CrNiP in P-62m, neutral phosphorus vacancy (3-fold site), 27-atom cell; HISS; average DOS within approximately ±0.4 eV of the Fermi level 0.251 states/eV per atom; spin polarization near E_F 12.89 %; net spin magnetic moment per cell 30.65 μB; largest single-site spin moment (m_max) 3.486 μB
Ti5Se4 in I4/m, bromine dopant on a selenium site, 1 in 12; SG4; average DOS within approximately ±0.4 eV of the Fermi level 0.701 states/eV per atom
Au4In7Bi in P-43m, Sn substituting for Bi, 1 in 4; BEEF-vdW (remark: doubtful); average DOS within approximately ±0.4 eV of the Fermi level 0.360 states/eV per atom
Ca2Pd3Ag in R-3m, yttrium dopant on a calcium site, 12.5% Y; optPBE-vdW; average DOS within approximately ±0.4 eV of the Fermi level 0.426 states/eV per atom
RuIrNi2Al4 in R-3m; LDA; average DOS within approximately ±0.4 eV of the Fermi level 0.473 states/eV per atom
Hf3Ta2S2Se8 in Cm, neutral tantalum vacancy (next to 1 S and 5 Se), 30-atom cell; r2SCAN+D3(BJ); average DOS within approximately ±0.4 eV of the Fermi level 0.244 states/eV per atom
Mo7RuN8 in P3m1; r2SCAN; average DOS within approximately ±0.4 eV of the Fermi level 0.354 states/eV per atom
YWO4 in Cmmm, neutral oxygen vacancy (4-fold site), 24-atom cell; PBEsol (remark: doubtful: the cell isn't fully relaxed); average DOS within approximately ±0.4 eV of the Fermi level 0.204 states/eV per atom
B2 NiAl in Pm-3m, hafnium dopant on an aluminum site, 12.5% Hf; PBEsol; average DOS within approximately ±0.4 eV of the Fermi level 0.491 states/eV per atom
HfNiRu5Zn in Amm2; r2SCAN; average DOS within approximately ±0.4 eV of the Fermi level 1.030 states/eV per atom; isotropic shear modulus μ (Hill approximation) 69.84 GPa; VRH Young's modulus 190.6 GPa; mixing energy relative to HfNi6Zn and HfRu6Zn in the P-6m2 structure 12.30 meV per atom; Poisson's ratio ν_H in the Hill approximation 0.364; v_L (polycrystal) 5.234 km s⁻¹
Y5Ge3 in P63/mcm; r2SCAN; average DOS within approximately ±0.4 eV of the Fermi level 0.519 states/eV per atom
In7Sn2 in P-31m, neutral indium interstitial, 27-atom cell; HSE06; average DOS within approximately ±0.4 eV of the Fermi level 0.427 states/eV per atom